Computed values

Crystal, Space group, Theory, Computed lowest direct bandgap [eV]
ordered Sr0.8Ba0.2S, "I4/mmm, #139", r2SCAN+SOC, 2.711